Computed values

[DFT (LDA)] zirconium silicon telluride, two-dimensional structure, +3% uniaxial strain along a shortest lattice vector: uniaxial stress, positive in tension = 4.999 N/m